According to r2SCAN+rVV10, ordered Nb0.5Ta0.5Al (space group Cmmm) (remark: doubtful) has a Fermi-surface average of vF of 4.952 10⁵ m/s. At the HSE06 hybrid DFT level, MgScPtRh (space group F-43m) shows a Fermi-surface average of vF of 4.361 10⁵ m/s, a G_VRH of 42.90 GPa, a modulus of elasticity (Hill average) of 117.0 GPa, a C11 of 166.9 GPa, a C12 of 130.3 GPa and a C44 of 74.97 GPa. At the HSE06 hybrid DFT level, TiNbGaAl (space group Pmmm) (+2% biaxial (100) strain at constant perpendicular cell length) shows a Fermi-surface average of vF of 6.128 10⁵ m/s, a strain-induced change in total energy of 11.98 meV/atom and an average in-plane stress (σxx + σyy)/2 (tensile > 0) of 5.608 GPa. According to DFT-LDA, Sc2InS (space group R3m) (remark: doubtful) has a Fermi-surface average of vF of 3.549 10⁵ m/s. According to DFT (PBEsol), Sr2AuCu (space group R3m) (remark: doubtful) has a Fermi-surface average of vF of 4.411 10⁵ m/s, a c-axis Drude plasma frequency of 3.795 eV and a ρλ figure of merit for c-axis transport of 20.12 10⁻¹⁶ Ω m². At the r2SCAN+D3(BJ) level, In2Se (indium(I) selenide) (space group P-3m1) (constrained to the In2Te lattice) (remark: doubtful) shows a Fermi-surface average of vF of 5.347 10⁵ m/s. At the HSEsol level, AgCuSn (space group I4mm) (remark: doubtful) shows a Fermi-surface average of vF of 12.27 10⁵ m/s. According to HSE06 hybrid DFT, ScZrRuCo (space group P4mm) ((100) biaxial strain, ε = -1.2%) (remark: doubtful) has a Fermi-surface average of vF of 5.209 10⁵ m/s. According to HSEsol, ordered W0.5Mo0.5Al (space group Pm) (remark: doubtful) has a Fermi-surface average of vF of 5.695 10⁵ m/s. According to r2SCAN-L, CaCd2In (space group Fm-3m) (constrained to the CaAg2In lattice) (remark: doubtful) has a Fermi-surface average of vF of 10.45 10⁵ m/s. According to SOGGA, Pt2AgZn (space group P4/mmm) (under 6 GPa pressure) (remark: doubtful) has a Fermi-surface average of vF of 9.348 10⁵ m/s. According to DFT (PBEsol), FeSi (space group Pm-3m) (-1% biaxial strain in the (110) plane) has a Fermi-surface average of vF of 1.661 10⁵ m/s, a strain-induced change in total energy of 2.894 meV/atom and an average in-plane stress (σxx + σyy)/2 (tensile > 0) of -4.640 GPa.